Calculated properties

Q: What does HSE06 give for Bi1 La1 Mg1 O6 Si1 in P21?
A: The magnetic moment is 0.0 μB per atom.

Task: estimate the r2SCAN+U result for Cr1 Fe1 O3 in R-3.
Answer: volume 10 Å³ per atom

Q: What does HSE06 give for BeWO4 (beryllium tungstate) in I41/amd?
A: The magnetic moment is 0.0 μB per atom.

Task: estimate the phonons at Γ and the response to a field (r2SCAN) result for Cu1 Ga1 Hg1 Te4 Zn1 in I-4 (temperature: 900, bands: hse06, carriers: holes, doping: 19).
Answer: static permittivity, as AMSET was given it 15.3 and polar phonon's effective energy 15 meV

Task: estimate the r2SCAN result for C1 Ge3 Tb5 in P63/mcm.
Answer: density 8.31 g/cm³, energy above competing phases 31 meV/atom and states at Fermi level 0.76 per eV per atom

Task: estimate the Boltzmann equation in PET-OMat, on a structure that the potential relaxed and DFT didn't result for Cs2 Mn2 O3 in P21/c (temperature: 300).
Answer: share of the lattice thermal conductivity that is tunnelling between modes at 300 K by the Boltzmann equation in a learned potential 17.00 %, share of the heat-carrying phonons' scattering that is by four-phonon collisions at 300 K by the Boltzmann equation in a learned potential 11.0 %, free path beyond which half of the heat is carried at 300 K by the Boltzmann equation in a learned potential 18.4 nm, lattice thermal conductivity along a at 300 K by the Boltzmann equation in a learned potential 1.77 W/(m K), lattice thermal conductivity along b at 300 K by the Boltzmann equation in a learned potential 1.23 W/(m K) and lattice thermal conductivity along c at 300 K by the Boltzmann equation in a learned potential 1.43 W/(m K)

Task: estimate the r2SCAN+rVV10 result for the (001) surface plane of (NO)(BF4) (nitrosonium tetrafluoroborate) in Pnma.
Answer: surface energy 0.2 J/m²

Task: estimate the r2SCAN+U result for Ni1 O6 Pt1 Rh2 in R3 (remark: the magnetic order is undecided).
Answer: largest atomic moment 1.66 μB, magnetisation 0.00 T and lead of parallel spins over the best other order 0.0 meV per magnetic atom

Task: estimate the r2SCAN, from the optical spectrum result for Al3 Ga1 Zn2 in P-3m1.
Answer: plasma energy of the free electrons 10.69 eV

Task: estimate the HSE06 result for Li2Ag3ReO6 in C2/m.
Answer: electronic permittivity 6.17, lowest optical vibration at Γ 52 cm⁻¹ and highest vibration at Γ, with the longitudinal shift 857 cm⁻¹

Task: estimate the r2SCAN+DMFT at 600 K with a fixed double counting result for ScCo4In in F-43m (double counting: fixed, bands: r2scan, kelvin: 600).
Answer: resistivity's change with a tenth of the assumed scattering rate 45 % and paramagnet's electronic thermal conductivity at 600 K by DMFT 20.6 W/(m K)

Task: estimate the r2SCANh result for HgTiO3 (mercury titanate) in R-3.
Answer: magnetic moment 0.0 μB per atom